Simulation summary

Q: What does VASP (PBE+U) give for the Pd(100)/MgO/NiO/NiO stack under 1.5% compressive strain?
A: The work function is 3.45 eV, the ordering energy is -187 meV and the work of separation is -0.472 J/m².